| crystal | space group | system | functional | remark | tensile surface stress averaged over directions [N/m] |
|---|---|---|---|---|---|
| Mg₂Pt(110) surface | I4/mcm | top layer half a plane of Mg, then Mg | DFT (r2SCAN) | - | 0.5 |
| Ba2Fe2N3 | Cmce | (010) surface, ending in half a plane of N over Ba | DFT (r2SCAN) | - | 0.3 |
| Co₅PtS₈(110) surface | F4̄3m | top layer half a plane of S, then half a plane of Co, half a plane of S and Co₃PtS₄ | DFT (r2SCAN) | - | 0.4 |
| HfCo₃B₂(0001) surface | P6/mmm | top layer half a plane of HfB₂, then 3 Co | DFT (r2SCAN) | - | 1.7 |
| CoMn₄O₈(001) surface | C2/m | top layer half a plane of Mn, then 4 O | DFT (r2SCAN) | - | 0.0 |
| TlTbS₂(0001) surface | R3̄m | top layer half a plane of Tl, then S | r2SCAN+rVV10 | 4f levels left out | 0.2 |
| SrNi2As2 | I4/mmm | (103) surface, ending in Ni over As | DFT (r2SCAN) | - | 0.8 |
| BaZr(BO₃)₂(0001) surface | R3̄c | top layer half a plane of Ba, then BO₃ | DFT (r2SCAN) | - | -2.0 |
| Heusler TmAu2In | Fm-3m | (111) surface, ending in half a plane of In over Au | DFT (r2SCAN) | - | 1.3 |
| Ni(101̄0) surface | P6₃/mmc | top layer Ni, then 2 Ni | DFT (r2SCAN) | - | 1.7 |
| BaAlGeF(100) surface | P4/nmm | top layer BaAlGeF, then BaAlGeF | DFT (r2SCAN) | - | 0.2 |
| MnVSbO6 | Pbcn | (010) surface, ending in 2 O over Mn | r2SCAN+U | - | 1.4 |